First-principles data

pyrite-type GeN2, S_{Ge}, 1 of 8 replaced / DFT-HSE06 (remark: doubtful: it includes the strain energy of another functional's geometry) / ΔE_sub 5.30 eV
β-As2Te3 (R-3m), Si substituting for As, 1 in 14 / r²SCAN+D4 (remark: doubtful: it includes the strain energy of another functional's geometry) / ΔE_sub 0.33 eV